Within PBE0-D3(BJ), the gas-phase reaction WCl5(NHMe2) → WCl5 + HNMe2 is found to have a W-N bond length to the leaving ligand in the reactant of 2.310 Å, a total Mayer-Wiberg bond order to the leaving ligand of 0.38, a reciprocal of the compliance constant of the bond that breaks of 112 N/m, a Bader charge of the leaving ligand in the reactant of 0.16 e and an electronic dissociation energy with fragments kept at their geometries in the reactant of 193 kJ mol⁻¹.
Within PBE0-D3(BJ), the gas-phase reaction WF5(NH2) → WF5 + NH2 is found to have a W-N bond length to the leaving ligand in the reactant of 1.930 Å, a total Mayer-Wiberg bond order to the leaving ligand of 1.12, a reciprocal of the compliance constant of the bond that breaks of 444 N/m, a Bader charge of the leaving ligand in the reactant of -0.34 e and an electronic dissociation energy with fragments kept at their geometries in the reactant of 432 kJ mol⁻¹.